First-principles data

wurtzite AlN(0001) sandwiched between short-circuited Zr-terminated ZrB2(0001) electrodes, idealized single-domain stack with sharp interfaces, film of 8 cation planes, its in-plane lattice imposed on ZrB2 (AlB2 prototype) by self-consistent HSE06 on r2SCAN+rVV10 geometries (remark: the same calculation in HSE06 missed its lab check; a hybrid is unreliable in the metal) -> electron barrier (interface that the polarization points away from) 0.80 eV, electron barrier (interface that the polarization points toward) 3.07 eV, hole barrier (interface that the polarization points away from) 4.92 eV, hole barrier (interface that the polarization points toward) 2.66 eV